Computed values

| Compound | System | Functional | Remark | lg of the Ru(0001)/H-terminated SiC uptake rate ratio at 150 °C | lg of the Ru(0001)/H-terminated SiC uptake rate ratio at 250 °C | lg of the Ru(0001)/H-terminated SiC uptake rate ratio at 350 °C |
|---|---|---|---|---|---|---|
| bare Ru(0001) versus 4H-SiC(0001), with one H on each top Si atom | initial uptake of tricarbonyl(2,3-dimethylbutadiene)ruthenium with no inhibitor, P_prec = 10 Pa | transition-state theory on r²SCAN+rVV10 (no better than guessing on published processes) | this method missed its lab check on sticking probabilities; first steps on ideal surfaces, not a film's selectivity; this approach missed its lab check on selectivity; uptake on Ru(0001) may be too high | 20.7 | 17.5 | 15.3 |